First-principles data

We ran HSE06 on Ag_i in low quartz (silicon dioxide) (total magnetization (μB): 1 for q = 0, 0 for q = -1, metastable minimum for q = 0) (remark: one charge is never the lowest (negative U)) and found that its (0/-) acceptor level above the valence band is 3.91 eV and its (0/-) acceptor level below the conduction band is 3.92 eV.

We ran r2SCAN+rVV10//rev-vdW-DF2 on HCOO on Mo(110) with 6.2 preadsorbed O atoms per nm² (1.12 nm² of surface per periodic cell) (remark: the same calculation in rev-vdW-DF2 missed its lab check on clean surfaces) and found that its formation energy relative to H2O(g), CH4(g) and H2(g) is 0.25 eV and its coverage-induced change in adsorption energy from the clean surface (positive if weaker) is 0.36 eV.